At the SevenNet-0 (machine-learned potential) level, Sr2NiP (Amm2) shows an average volume per atom of 26.2 Å³/atom.